First-principles data

ωB97M(2)//PBE0-D3(BJ) predicts that gaseous [Mo(OiPr)4]2 (remark: a ground state's spin is unsure) has an energy of the broken-symmetry singlet relative to the quintet of -25.6 kJ/mol. ωB97M-V//PBE0-D3(BJ) predicts that gaseous [MoI4]2 (remark: a ground state's spin is unsure) has an energy of the broken-symmetry singlet relative to the quintet of 0.9 kJ/mol. PBE0-D3(BJ) predicts that gaseous [Mo(OEt)4]2 (remark: a ground state's spin is unsure) has an energy of the broken-symmetry singlet relative to the quintet of -11.2 kJ/mol. ωB97M(2)//PBE0-D3(BJ) predicts that gaseous [MoF4]2 (remark: a ground state's spin is unsure) has an energy of the broken-symmetry singlet relative to the quintet of 0.8 kJ/mol. PBE0-D3(BJ) gives gaseous [Mo(OH)4]2 (remark: a ground state's spin is unsure) an energy of the broken-symmetry singlet relative to the quintet of -0.7 kJ/mol.